Computed values

zinc silicon nitride in #156, at 5 GPa by LAK (remark: doubtful: it includes the strain energy of another functional's geometry) => enthalpy difference with respect to the R3m structure 10.10 meV per atom